formula  symmetry  case  functional  remark  result
monoclinic SnSi5Ge6  C2  -  GFN1-xTB (tight binding)  -  bulk modulus K 76 GPa
α-MgSO4  -  [010]–[100] shear strain: +5.4%  r2SCAN meta-GGA  -  calculated E_g (direct) 6.346 eV
LiInSe2  Pna21  -3% biaxial strain in the (010) plane, other dimensions held  DFT (PBEsol)  without LO-TO splitting  top zone-centre optical mode 398 cm-1
trigonal GeSi3O8  P321  -  DFT (PBE)  doubtful: it includes the strain energy of another functional's geometry  ΔE relative to the P3 configuration -5.025 meV/atom
NaTl-type LiCd  Fd-3m  -  r2SCAN meta-GGA  -  enthalpy of formation -0.27 eV/atom
T′-Pr2CuO4  I4/mmm  under biaxial strain of +0.8% in the (001) plane  r2SCAN meta-GGA  -  net magnetization 0.54 μB/atom
TiRuO3  R3c  -3% biaxial strain in the (0001) plane  MACE-MPA-0 (machine-learned potential)  -  volume 10.2 Å^3/atom
monoclinic YSc4In3N8  Pm  under biaxial strain of +1% in the (001) plane  MACE-MPA-0 (machine-learned potential)  -  volume 12.6 Å^3/atom